DFT results

α-cristobalite SiO2(101) with 4.9 single silanols per nm², reaction La-O-H* + SiCl4 → La-O-SiCl3* + HCl (next cycle's ligand exchange; following O-H* + LaCp3 → O-La(C5H5)2* + CpH and then O-La(C5H5)2* + H2O → O-La(C5H5)(OH)* + CpH and then O-La(C5H5)(OH)* + H2O → O-La(OH)2* + CpH; the grafted La is bonded to two O and two OH of the surface), 1.63 nm² cell by HSE06-D3(BJ)//r²SCAN+rVV10 (remark: the starting surface has a lower form) => computed thin-slab band gap including surface states before the reaction 6.73 eV, highest occupied level of the slab relative to the vacuum level before the reaction -7.96 eV, E_LUMO − E_vac of the slab before reaction -1.23 eV, computed E_LUMO − E_HOMO of the thin slab after the step (surface states counted, any volatile product removed) 6.76 eV, vacuum-aligned highest occupied eigenvalue of the slab in the final state without any gas-phase product -8.34 eV, post-reaction slab LUMO (vs. vacuum, any volatile product removed) -1.58 eV
Si(111), with one H on each top Si atom, etch step (*Si)3Si• + IF5(g) → (*Si)3SiF + IF4(g) (the dangling bond taking F from IF5), 1.15 nm² cell by HSE06-D3(BJ)//r²SCAN+rVV10 (remark: its k-points omit Γ, so the gap may be too wide) => computed band gap of the thin slab before the reaction step, including surface states 1.49 eV, highest occupied level of the slab relative to the vacuum level before reaction -5.30 eV, vacuum-aligned LUMO level of the starting slab -3.80 eV, computed HOMO–LUMO gap of the thin slab at the transition state, including surface states 1.10 eV, computed post-step slab gap (thin slab, incl. surface states, free of gaseous products) 1.84 eV, vacuum-aligned highest occupied level of the product slab, free of gaseous products -5.50 eV